Calculated properties

EuPd₂Si₂ in I4/mmm, #139 / HSE06+D3 / E_f: -0.90 eV per atom
LiCu3TiS4 in P-43m / LAK / E_f: -1.01 eV per atom
La₃Si₂ in P4/mbm, #127 / revTPSS / E_f: -0.70 eV per atom
Sr₂Bi₂O₅ in Pnma, #62 / vdW-DF-cx / E_f: -2.06 eV per atom
AuI in P4₂/ncm, #138 / LAK (remark: it relaxed far from the starting structure) / E_f: -0.23 eV per atom; vs measured: formation enthalpy 0 eV/atom (298 K)
K₂Mn(SO₄)₂·2H₂O in P-1, #2 / HSEsol / E_f: -1.69 eV per atom; vs measured: K2Mn(SO4)2(H2O)2 (phase not stated): formation enthalpy -743.7 kcal/mol (298 K)
gahnite (ZnAl₂O₄) / vdW-DF2 / E_f: -2.93 eV per atom; vs measured: formation enthalpy -2067 kJ/mol (cubic)
Th3P4-type La₃Te₄ / optB88-vdW / E_f: -1.66 eV per atom